Relaxed structures from a DFT study of these cases:
- In on Si's site with added H near the interface of pseudomorphic Si0.75Ge0.25 on Si(001)
- In on Si's site near the interface of pseudomorphic Si0.75Ge0.25 on Si(001)

They can include metastable forms and reference structures, such as a clean host or a free molecule. Learned potentials proposed many of the starting structures, and made any amorphous part.

A periodic cell (Ge30HInSi209), relaxed in HSE06:
241
Lattice="12.174 0 0 0 12.174 0 0 0 32.9198" pbc="T T T"
Si 7.912 0.603 0.673
Si 11.563 1.858 0.678
Si 3.037 3.033 0.699
Si 6.679 4.291 0.678
Ge 10.344 5.481 0.699
Si 1.83 6.683 0.695
Si 5.469 7.927 0.697
Ge 9.12 9.137 0.703
Ge 0.63 10.308 0.678
Si 4.271 11.565 0.703
Si 2.407 4.851 2.048
Si 6.107 6.112 2.044
Ge 0.012 0.028 2.07
Si 3.661 1.217 2.063
Ge 7.311 2.448 2.07
Si 10.973 3.64 2.086
Si 9.752 7.311 2.109
Si 1.23 8.476 2.091
Si 4.856 9.739 2.075
Si 8.466 10.983 2.07
Si 1.867 0.611 3.445
Si 5.468 1.8 3.444
Si 0.604 4.277 3.444
Ge 4.249 5.497 3.426
Si 7.912 6.714 3.425
Si 3.037 9.131 3.447
Si 6.669 10.356 3.445
Si 9.17 3.043 3.453
Si 11.583 7.895 3.461
Ge 10.3 11.576 3.476
Si 6.088 0.008 4.818
Ge 1.218 2.434 4.848
Ge 8.536 4.883 4.842
Si 0.005 6.078 4.841
Si 3.607 7.319 4.826
Si 7.294 8.521 4.773
Si 10.965 9.713 4.801
Si 2.46 10.971 4.795
Si 9.732 1.264 4.864
Ge 4.87 3.627 4.866
Si 7.895 0.673 6.178
Si 11.546 1.825 6.249
Si 10.388 5.465 6.239
Si 1.82 6.68 6.21
Ge 5.478 7.886 6.187
Ge 9.136 9.081 6.184
Ge 0.606 10.379 6.191
Si 4.253 11.612 6.165
Si 3.031 3.048 6.272
Si 6.71 4.253 6.251
Si 1.179 8.506 7.541
Si 0.005 0.031 7.632
Si 3.649 1.208 7.589
Si 7.306 2.442 7.609
Si 10.977 3.645 7.614
Si 2.429 4.876 7.614
Si 6.079 6.055 7.606
Si 9.72 7.246 7.607
Ge 4.878 9.794 7.573
Ge 8.569 11.02 7.551
Si 5.46 1.839 8.943
Ge 2.964 9.171 8.945
Si 6.736 10.429 8.914
Si 1.837 0.636 8.981
Si 9.15 3.025 8.963
Si 0.617 4.267 8.996
Si 4.268 5.439 8.973
Si 7.898 6.646 8.959
Ge 11.551 7.913 8.995
Si 10.382 11.578 9.011
Si 4.851 3.611 10.345
Si 8.507 4.824 10.319
Ge 3.591 7.286 10.331
Ge 7.371 8.6 10.258
Ge 6.122 0.034 10.368
Si 9.734 1.209 10.358
Si 1.253 2.455 10.357
Si 0.021 6.073 10.384
Si 10.956 9.762 10.405
Si 2.374 10.992 10.367
Si 5.427 8.158 11.532
Si 6.737 4.075 11.634
Ge 11.589 1.787 11.744
Ge 10.315 5.49 11.739
Si 7.977 0.567 11.787
Si 3.042 3.056 11.76
Si 1.803 6.675 11.798
Si 9.149 9.139 11.777
Si 0.611 10.344 11.767
Ge 4.221 11.586 11.764
H 6.055 6.884 12.002
Si 7.331 2.371 13.112
Si 9.749 7.335 13.147
Si 1.265 8.536 13.125
Si 3.6 1.244 13.152
Ge 10.918 3.633 13.183
Si 2.377 4.842 13.154
Ge 4.893 9.736 13.223
Si 8.556 10.933 13.159
Si 0.012 12.128 13.167
In 6.185 5.705 13.473
Si 1.824 0.567 14.527
Ge 5.465 1.83 14.532
Si 9.06 3.066 14.546
Si 0.595 4.239 14.528
Ge 11.591 7.96 14.514
Si 10.361 11.552 14.53
Si 3.027 9.095 14.57
Si 6.764 10.354 14.574
Si 4.035 5.424 14.685
Si 8.09 6.773 14.68
Ge 9.712 1.22 15.92
Ge 1.225 2.411 15.931
Ge 0.016 6.07 15.943
Si 10.951 9.772 15.941
Si 2.435 10.938 15.913
Si 6.083 12.152 15.934
Si 4.827 3.644 15.983
Si 8.559 4.88 15.972
Si 3.611 7.308 15.981
Si 7.344 8.556 15.975
Si 7.877 0.594 17.32
Si 11.554 1.821 17.331
Si 6.69 4.279 17.288
Si 5.486 7.909 17.286
Si 9.149 9.16 17.332
Si 0.61 10.354 17.294
Si 4.253 11.544 17.286
Si 3.055 3.009 17.357
Si 10.358 5.444 17.352
Si 1.829 6.712 17.364
Si 3.652 1.178 18.685
Si 7.294 2.444 18.653
Si 10.972 3.636 18.704
Si 2.441 4.86 18.684
Si 6.087 6.091 18.662
Si 9.741 7.304 18.667
Si 1.198 8.538 18.687
Si 4.866 9.727 18.654
Si 8.523 10.968 18.692
Si -0.001 12.167 18.671
Si 1.822 0.592 20.038
Si 5.48 1.82 20.025
Si 9.121 3.037 20.028
Si 0.621 4.253 20.049
Si 4.267 5.476 20.031
Si 7.912 6.699 20.023
Si 11.553 7.917 20.04
Si 3.042 9.131 20.026
Si 6.688 10.341 20.026
Si 10.35 11.571 20.04
Si 9.738 1.22 21.394
Si 1.226 2.425 21.396
Si 4.872 3.647 21.385
Si 8.519 4.87 21.38
Si 0.001 6.087 21.39
Si 3.65 7.303 21.384
Si 7.299 8.519 21.386
Si 10.946 9.74 21.396
Si 2.433 10.947 21.396
Si 6.088 12.17 21.385
Si 7.913 0.602 22.746
Si 11.566 1.827 22.748
Si 3.049 3.04 22.748
Si 6.697 4.257 22.741
Si 10.345 5.476 22.741
Si 1.826 6.696 22.745
Si 5.475 7.911 22.743
Si 9.121 9.13 22.749
Si 0.604 10.342 22.749
Si 4.261 11.566 22.744
Si 3.655 1.216 24.104
Si 7.305 2.431 24.099
Si 10.956 3.653 24.103
Si 2.434 4.868 24.1
Si 6.085 6.084 24.099
Si 9.736 7.301 24.1
Si 1.215 8.519 24.106
Si 4.869 9.738 24.099
Si 8.518 10.954 24.108
Si 12.172 12.173 24.103
Si 1.825 0.611 25.458
Si 5.48 1.824 25.458
Si 9.13 3.04 25.457
Si 0.608 4.263 25.459
Si 4.26 5.477 25.456
Si 7.912 6.691 25.457
Si 11.561 7.91 25.459
Si 3.043 9.133 25.456
Si 6.692 10.345 25.461
Si 10.347 11.564 25.462
Si 9.738 1.217 26.82
Si 1.217 2.438 26.816
Si 4.869 3.65 26.812
Si 8.518 4.864 26.815
Si 12.171 6.087 26.818
Si 3.651 7.305 26.81
Si 7.305 8.518 26.813
Si 10.956 9.738 26.817
Si 2.435 10.959 26.813
Si 6.084 12.172 26.817
Si 7.909 0.607 28.173
Si 11.566 1.829 28.175
Si 3.045 3.046 28.171
Si 6.691 4.257 28.172
Si 10.343 5.473 28.171
Si 1.827 6.699 28.169
Si 5.478 7.909 28.165
Si 9.129 9.131 28.172
Si 0.611 10.349 28.169
Si 4.258 11.567 28.174
Si 0.005 0.002 29.526
Si 3.651 1.222 29.532
Si 7.297 2.431 29.532
Si 10.955 3.653 29.537
Si 2.437 4.874 29.525
Si 6.078 6.083 29.526
Si 9.733 7.3 29.523
Si 1.222 8.526 29.527
Si 4.872 9.735 29.52
Si 8.521 10.958 29.531
Si 1.828 0.61 30.889
Si 5.472 1.828 30.897
Si 9.123 3.04 30.887
Si 0.616 4.266 30.884
Si 4.256 5.481 30.893
Si 7.901 6.697 30.878
Si 11.564 7.909 30.869
Si 3.055 9.125 30.884
Si 6.691 10.349 30.883
Si 10.351 11.574 30.88
Si 9.742 1.219 32.25
Si 1.22 2.439 32.245
Si 8.493 4.868 32.229
Si 0.021 6.1 32.233
Si 7.274 8.515 32.234
Si 10.953 9.735 32.21
Si 2.476 10.961 32.231
Si 6.085 12.172 32.248
Si 4.856 3.655 32.256
Si 3.651 7.305 32.259

A periodic cell (Ge30HInSi209, charge -2), relaxed in HSE06:
241
Lattice="12.174 0 0 0 12.174 0 0 0 32.9198" pbc="T T T"
Si 7.917 0.602 0.679
Si 11.565 1.859 0.684
Si 3.04 3.035 0.704
Si 6.682 4.292 0.684
Ge 10.347 5.481 0.708
Si 1.833 6.684 0.701
Si 5.473 7.927 0.702
Ge 9.124 9.137 0.71
Ge 0.634 10.309 0.686
Si 4.275 11.566 0.709
Ge 0.014 0.03 2.078
Si 3.667 1.218 2.069
Ge 7.318 2.449 2.075
Si 10.977 3.639 2.097
Si 2.413 4.854 2.054
Si 6.112 6.113 2.052
Si 9.755 7.312 2.119
Si 1.234 8.476 2.102
Si 4.859 9.738 2.081
Si 8.47 10.983 2.079
Ge 4.254 5.499 3.437
Si 7.916 6.715 3.437
Si 1.871 0.614 3.451
Si 5.476 1.8 3.451
Si 9.172 3.042 3.467
Si 0.61 4.282 3.452
Si 11.586 7.896 3.474
Si 3.043 9.131 3.457
Si 6.673 10.351 3.454
Ge 10.304 11.574 3.487
Si 6.091 0.004 4.824
Si 3.619 7.322 4.842
Si 7.299 8.52 4.79
Si 10.969 9.714 4.819
Si 2.461 10.973 4.802
Si 9.73 1.259 4.878
Ge 1.227 2.439 4.854
Ge 4.885 3.627 4.874
Ge 8.543 4.885 4.856
Si 0.013 6.081 4.855
Si 7.894 0.655 6.195
Si 1.829 6.685 6.224
Ge 5.487 7.885 6.212
Ge 9.14 9.082 6.206
Ge 0.614 10.376 6.208
Si 4.253 11.612 6.17
Si 11.553 1.833 6.251
Si 3.045 3.051 6.278
Si 6.717 4.259 6.269
Si 10.395 5.47 6.255
Si 0.007 0.042 7.632
Si 3.655 1.209 7.597
Si 7.31 2.434 7.609
Si 10.982 3.645 7.624
Si 2.456 4.88 7.62
Si 6.1 6.057 7.64
Si 9.722 7.246 7.628
Si 1.193 8.507 7.567
Ge 4.87 9.8 7.584
Ge 8.548 11.003 7.59
Si 1.839 0.637 8.987
Si 5.466 1.844 8.952
Si 9.146 3.023 8.965
Si 0.64 4.266 8.987
Si 4.276 5.457 9.002
Si 7.917 6.655 9.004
Ge 11.56 7.91 9.014
Ge 2.984 9.155 8.978
Si 6.711 10.39 8.959
Si 10.389 11.583 9.012
Si 8.532 4.815 10.335
Ge 7.329 8.571 10.338
Ge 6.123 0.039 10.374
Si 9.736 1.211 10.363
Si 1.265 2.46 10.365
Si 4.879 3.622 10.358
Si 0.082 6.066 10.383
Ge 3.665 7.31 10.398
Si 10.981 9.784 10.408
Si 2.385 10.997 10.375
Ge 11.599 1.775 11.748
Si 6.734 4.153 11.666
Ge 10.395 5.434 11.704
Si 5.496 7.985 11.726
Si 9.156 9.208 11.743
Si 7.97 0.6 11.8
Si 3.049 3.088 11.767
Si 1.835 6.696 11.81
Si 0.634 10.329 11.779
Ge 4.217 11.624 11.771
H 8.16 6.776 11.976
Si 9.386 7.209 12.909
Si 7.315 2.421 13.106
Si 3.594 1.274 13.153
Ge 10.942 3.614 13.194
Si 2.38 4.86 13.176
In 6.061 6.037 13.215
Si 1.216 8.515 13.16
Ge 4.872 9.752 13.171
Si 8.554 10.96 13.163
Si 0.015 12.115 13.167
Ge 11.401 7.901 14.38
Si 1.824 0.572 14.527
Ge 5.467 1.841 14.531
Si 9.056 3.078 14.54
Si 0.599 4.25 14.542
Si 3.021 9.098 14.546
Si 10.364 11.545 14.539
Si 6.742 10.347 14.553
Si 4.089 5.425 14.652
Si 7.977 6.723 14.708
Ge 9.714 1.227 15.91
Ge 1.228 2.417 15.932
Ge 12.167 6.118 15.901
Si 10.959 9.726 15.9
Si 2.43 10.93 15.903
Si 6.085 12.149 15.919
Si 4.834 3.659 15.969
Si 8.545 4.876 15.978
Si 3.61 7.299 15.951
Si 7.338 8.554 15.97
Si 7.876 0.597 17.31
Si 11.552 1.827 17.327
Si 3.066 3.017 17.346
Si 6.688 4.27 17.29
Si 10.362 5.448 17.33
Si 1.819 6.716 17.331
Si 5.474 7.918 17.271
Si 9.151 9.169 17.311
Si 0.592 10.35 17.271
Si 4.25 11.547 17.274
Si 6.082 6.097 18.647
Si 9.736 7.307 18.646
Si 4.857 9.729 18.647
Si 3.65 1.182 18.675
Si 7.288 2.439 18.654
Si 10.97 3.646 18.694
Si 2.437 4.871 18.665
Si 1.194 8.539 18.667
Si 8.524 10.968 18.68
Si 12.17 12.164 18.657
Si 1.818 0.594 20.028
Si 5.475 1.816 20.023
Si 9.121 3.039 20.02
Si 0.623 4.257 20.037
Si 4.263 5.479 20.017
Si 7.909 6.703 20.008
Si 11.548 7.919 20.023
Si 3.032 9.134 20.015
Si 6.685 10.344 20.013
Si 10.348 11.575 20.032
Si 9.738 1.223 21.387
Si 1.226 2.429 21.387
Si 4.869 3.65 21.375
Si 8.516 4.873 21.37
Si 12.172 6.091 21.378
Si 3.647 7.306 21.373
Si 7.297 8.521 21.375
Si 10.944 9.741 21.385
Si 2.428 10.949 21.388
Si 6.086 12.167 21.381
Si 7.912 0.603 22.74
Si 11.567 1.831 22.741
Si 3.048 3.043 22.741
Si 6.695 4.259 22.733
Si 10.344 5.479 22.731
Si 1.824 6.699 22.736
Si 5.472 7.913 22.734
Si 9.119 9.132 22.741
Si 0.6 10.344 22.743
Si 4.257 11.565 22.739
Si 12.17 0.001 24.098
Si 3.654 1.218 24.099
Si 7.304 2.433 24.093
Si 10.956 3.657 24.097
Si 2.433 4.871 24.094
Si 6.084 6.086 24.091
Si 9.735 7.303 24.093
Si 1.213 8.521 24.1
Si 4.867 9.738 24.095
Si 8.518 10.956 24.103
Si 1.824 0.612 25.454
Si 5.48 1.825 25.454
Si 9.13 3.042 25.453
Si 0.608 4.266 25.455
Si 4.259 5.479 25.451
Si 7.911 6.693 25.452
Si 11.56 7.911 25.455
Si 3.041 9.133 25.453
Si 6.691 10.347 25.457
Si 10.346 11.566 25.458
Si 6.085 0 26.815
Si 9.739 1.219 26.817
Si 1.217 2.439 26.813
Si 4.869 3.652 26.809
Si 8.518 4.866 26.812
Si 12.172 6.088 26.816
Si 3.652 7.306 26.808
Si 7.306 8.52 26.811
Si 10.957 9.739 26.814
Si 2.435 10.961 26.811
Si 7.91 0.609 28.172
Si 11.567 1.831 28.174
Si 3.045 3.047 28.17
Si 6.692 4.258 28.171
Si 10.344 5.474 28.17
Si 1.828 6.7 28.169
Si 5.479 7.91 28.165
Si 9.13 9.132 28.171
Si 0.612 10.35 28.169
Si 4.259 11.569 28.174
Si 0.007 0.003 29.527
Si 3.653 1.224 29.533
Si 7.299 2.433 29.533
Si 10.956 3.654 29.538
Si 2.438 4.875 29.526
Si 6.08 6.085 29.526
Si 9.735 7.301 29.524
Si 1.224 8.527 29.528
Si 4.875 9.736 29.521
Si 8.523 10.96 29.532
Si 1.83 0.611 30.892
Si 5.475 1.83 30.9
Si 9.124 3.041 30.89
Si 0.617 4.267 30.887
Si 4.257 5.482 30.895
Si 7.903 6.698 30.88
Si 11.566 7.91 30.873
Si 3.057 9.127 30.886
Si 6.693 10.35 30.885
Si 10.354 11.575 30.883
Si 1.222 2.441 32.249
Si 8.496 4.869 32.233
Si 0.023 6.101 32.239
Si 7.277 8.516 32.238
Si 10.957 9.736 32.215
Si 2.478 10.962 32.236
Si 9.745 1.22 32.253
Si 4.859 3.657 32.26
Si 3.653 7.306 32.262
Si 6.089 12.173 32.252

A periodic cell (Ge30HInSi209, charge -1, net moment 1 μB), relaxed in HSE06:
241
Lattice="12.174 0 0 0 12.174 0 0 0 32.9198" pbc="T T T"
Si 7.918 0.603 0.665
Si 11.569 1.858 0.67
Si 3.043 3.033 0.69
Si 6.684 4.291 0.67
Ge 10.349 5.479 0.693
Si 1.834 6.682 0.687
Si 5.475 7.927 0.688
Ge 9.126 9.136 0.694
Ge 0.636 10.308 0.669
Si 4.277 11.565 0.695
Si 2.411 4.85 2.039
Si 6.11 6.111 2.035
Ge 0.017 0.027 2.062
Si 3.667 1.216 2.053
Ge 7.316 2.447 2.061
Si 10.977 3.638 2.08
Si 9.755 7.311 2.102
Si 1.233 8.474 2.083
Si 4.859 9.737 2.066
Si 8.47 10.982 2.061
Si 1.874 0.609 3.435
Si 5.473 1.798 3.436
Si 9.173 3.039 3.448
Si 0.608 4.277 3.435
Ge 4.253 5.496 3.418
Si 7.915 6.713 3.416
Si 3.04 9.128 3.437
Si 6.673 10.353 3.436
Si 11.586 7.894 3.454
Ge 10.304 11.574 3.466
Si 6.091 0.003 4.808
Ge 1.224 2.432 4.837
Ge 8.538 4.881 4.832
Si 0.009 6.077 4.833
Si 3.611 7.318 4.819
Si 7.296 8.518 4.766
Si 10.966 9.712 4.793
Si 2.463 10.965 4.784
Si 9.732 1.255 4.858
Ge 4.874 3.624 4.857
Si 7.896 0.657 6.175
Si 11.553 1.819 6.234
Si 6.713 4.252 6.241
Si 10.391 5.464 6.23
Si 1.824 6.679 6.204
Ge 5.48 7.884 6.182
Ge 9.137 9.079 6.178
Ge 0.608 10.377 6.182
Si 4.257 11.602 6.152
Si 3.034 3.049 6.266
Si 1.182 8.505 7.533
Si 0.004 0.029 7.622
Si 3.645 1.197 7.569
Si 7.31 2.435 7.59
Si 10.989 3.641 7.594
Si 2.438 4.879 7.61
Si 6.079 6.049 7.6
Si 9.721 7.244 7.598
Ge 4.88 9.79 7.571
Ge 8.555 11.001 7.563
Si 5.462 1.818 8.913
Si 9.166 3.007 8.935
Si 7.901 6.642 8.948
Ge 2.966 9.169 8.938
Si 6.73 10.391 8.942
Si 1.835 0.635 8.97
Si 0.621 4.268 8.984
Si 4.27 5.449 8.976
Ge 11.553 7.912 8.985
Si 10.381 11.571 9.002
Si 9.74 1.204 10.347
Si 1.262 2.459 10.344
Si 4.859 3.59 10.31
Si 8.529 4.808 10.274
Ge 3.626 7.314 10.343
Ge 7.338 8.547 10.299
Ge 6.123 0.031 10.359
Si 0.032 6.076 10.374
Si 10.959 9.759 10.397
Si 2.377 10.996 10.358
Si 6.776 4.033 11.579
Si 5.46 8.069 11.648
Ge 11.597 1.787 11.73
Si 3.045 3.08 11.75
Ge 10.318 5.477 11.714
Si 7.976 0.583 11.779
Si 1.815 6.682 11.785
Si 9.138 9.152 11.757
Si 0.612 10.346 11.757
Ge 4.213 11.625 11.754
In 5.758 5.915 12.837
Si 3.593 1.272 13.14
Si 7.329 2.382 13.119
Si 9.725 7.33 13.105
Si 1.251 8.534 13.116
Si 8.551 10.943 13.149
Ge 10.919 3.63 13.169
Si 2.367 4.852 13.159
Ge 4.874 9.772 13.18
Si 0.016 12.131 13.157
H 6.796 6.447 14.334
Si 1.828 0.574 14.516
Ge 5.463 1.834 14.522
Si 9.069 3.064 14.536
Si 0.589 4.236 14.52
Ge 11.568 7.951 14.507
Si 3.029 9.108 14.548
Si 10.362 11.556 14.517
Si 4.083 5.418 14.645
Si 6.749 10.367 14.553
Si 8.18 6.811 14.785
Ge 9.722 1.222 15.916
Ge 1.234 2.416 15.924
Ge 0.031 6.072 15.935
Si 3.642 7.31 15.937
Si 10.96 9.781 15.931
Si 2.443 10.944 15.9
Si 6.091 12.159 15.925
Si 4.855 3.657 15.958
Si 8.579 4.851 15.991
Si 7.367 8.62 16.011
Si 7.883 0.605 17.313
Si 11.565 1.828 17.324
Si 3.076 3.028 17.334
Si 6.695 4.285 17.292
Si 1.861 6.721 17.337
Si 5.496 7.919 17.277
Si 0.622 10.362 17.282
Si 4.261 11.554 17.275
Si 10.378 5.454 17.353
Si 9.179 9.195 17.355
Si 4.874 9.738 18.645
Si 3.661 1.193 18.667
Si 7.303 2.45 18.652
Si 10.982 3.641 18.701
Si 2.454 4.869 18.668
Si 6.096 6.104 18.657
Si 9.752 7.315 18.666
Si 1.215 8.542 18.667
Si 8.533 10.994 18.703
Si 0.008 12.172 18.663
Si 1.834 0.603 20.025
Si 5.486 1.826 20.018
Si 9.131 3.045 20.025
Si 0.635 4.263 20.038
Si 4.276 5.485 20.022
Si 7.922 6.709 20.018
Si 11.573 7.923 20.029
Si 3.051 9.139 20.016
Si 6.694 10.35 20.02
Si 10.365 11.586 20.043
Si 6.095 0.004 21.379
Si 9.749 1.232 21.395
Si 1.236 2.432 21.386
Si 4.88 3.655 21.376
Si 8.528 4.878 21.375
Si 0.013 6.094 21.383
Si 3.659 7.311 21.375
Si 7.308 8.528 21.381
Si 10.96 9.746 21.387
Si 2.443 10.956 21.384
Si 7.921 0.609 22.739
Si 11.579 1.838 22.744
Si 3.058 3.048 22.739
Si 6.705 4.264 22.734
Si 10.356 5.484 22.733
Si 1.837 6.703 22.738
Si 5.483 7.917 22.735
Si 9.133 9.136 22.74
Si 0.616 10.35 22.741
Si 4.269 11.573 22.737
Si 0.007 0.005 24.096
Si 3.662 1.222 24.096
Si 7.313 2.437 24.092
Si 10.966 3.662 24.098
Si 2.443 4.874 24.092
Si 6.093 6.09 24.091
Si 9.745 7.307 24.092
Si 1.224 8.526 24.097
Si 4.877 9.744 24.092
Si 8.528 10.96 24.099
Si 9.138 3.046 25.45
Si 4.269 5.482 25.448
Si 7.92 6.697 25.449
Si 3.051 9.138 25.449
Si 1.833 0.616 25.451
Si 5.488 1.829 25.451
Si 0.618 4.27 25.452
Si 11.571 7.916 25.452
Si 6.701 10.35 25.452
Si 10.356 11.57 25.454
Si 6.092 0.002 26.808
Si 9.746 1.222 26.811
Si 1.224 2.442 26.808
Si 4.876 3.655 26.805
Si 8.525 4.869 26.807
Si 0.005 6.092 26.811
Si 3.659 7.309 26.802
Si 7.313 8.522 26.806
Si 10.964 9.743 26.808
Si 2.442 10.964 26.806
Si 7.917 0.611 28.164
Si 11.573 1.834 28.166
Si 3.052 3.05 28.163
Si 6.699 4.26 28.165
Si 10.351 5.477 28.163
Si 1.835 6.703 28.162
Si 5.486 7.912 28.158
Si 9.137 9.135 28.164
Si 0.618 10.353 28.162
Si 4.266 11.571 28.166
Si 0.011 0.005 29.519
Si 3.658 1.225 29.524
Si 7.304 2.433 29.524
Si 10.961 3.656 29.528
Si 2.443 4.877 29.518
Si 6.084 6.086 29.518
Si 9.739 7.303 29.515
Si 1.228 8.529 29.519
Si 4.879 9.738 29.512
Si 8.527 10.961 29.522
Si 1.834 0.612 30.881
Si 5.479 1.83 30.889
Si 9.129 3.042 30.879
Si 0.621 4.267 30.876
Si 4.262 5.483 30.885
Si 7.908 6.699 30.869
Si 11.57 7.91 30.862
Si 3.061 9.127 30.876
Si 6.697 10.351 30.874
Si 10.358 11.576 30.872
Si 9.747 1.22 32.242
Si 1.225 2.441 32.236
Si 4.861 3.656 32.248
Si 8.498 4.869 32.221
Si 0.025 6.1 32.225
Si 7.279 8.516 32.225
Si 10.958 9.736 32.201
Si 2.481 10.962 32.222
Si 6.091 12.172 32.239
Si 3.655 7.306 32.251
